DFT results

Q: What does r2SCAN+rVV10 give for the 193Ir Mössbauer spectrum of CdCl$_{6}$IrNa [P-31c]?
A: The quadrupole splitting (Ir) is -0.02 mm/s, the field gradient Vzz (Ir) is -0.16 ×10²¹ V/m² and the field gradient's asymmetry (Ir) is 0.00.

Q: What does r2SCAN+rVV10 give for Im-3m Mo(110) on Im-3 IrSb3(110) (remark: this method failed a lab check: work of separation)?
A: The work of separation is 2.94 J/m².

Q: What does r²SCAN give for the 193Ir Mössbauer spectrum of AlIn$_{2}$Ir$_{2}$NiZr$_{3}$ [Amm2]?
A: The quadrupole splitting (Ir) is 6.48 mm/s, the field gradient Vzz (Ir) is 41.2 ×10²¹ V/m² and the field gradient's asymmetry (Ir) is 0.34.

Q: What does r2SCAN+U give for O$_{4}$Sr$_{2}$V [C2/m]?
A: The energy above hull is 0.0 meV/atom and the density is 5.21 g/cm³.

Q: What does r2SCAN+rVV10 give for AuInS$_{2}$ [I-42m]?
A: The field gradient Vzz (Au) is -54.6 ×10²¹ V/m², the field gradient's asymmetry (Au) is 0.49, the quadrupole coupling size (Au) is 722 MHz and the highest NQR line (Au) is 375 MHz.

Q: What does r²SCAN give for AuBa$_{2}$Sn [P4/mmm]?
A: The quadrupole coupling size (Au) is 28.0 MHz and the highest NQR line (Au) is 14.0 MHz.

Q: What does r²SCAN give for Ti3Ir2Au [P4/mmm]?
A: The Curie temperature is 180 K.

Q: What does r2SCAN with HSE06 band edges give for terbium at the indium position in tetragonal Ba3In2O6 [I4/mmm, no. 139] (at the chemical potential limit most favorable to the defect)?
A: The formation energy with Fermi level at valence band top (charge 0) is 0.12 eV.